HSE06 gives Sr4Ti3MoO12 in C2/m a maximum absolute local magnetic moment on Mo (atomic-sphere integration) of 0.96 Bohr magnetons.
HSE06 gives KCu2Mg2V3O12 in C2/c a calculated Eg (direct) of 3.47 eV.